Computed values

compound	space group	case	functional	surface energy [J m-2]
LaMg$_{4}$Cu(20-21) surface	P-62m	-	r²SCAN	0.9
CaRh6As4	P-6m2	(30-31) surface	r²SCAN	1.4